Calculated properties

Q: What does DFT (r2SCAN) give for TaTi6AuSr16O32 (space group P4/mmm)?
A: The magnetic moment is 0.0 μB per atom.

Q: What does DFT (r2SCAN) give for Ti5Si2As2 (space group Cmce)?
A: The enthalpy of formation is -1.0 eV per atom.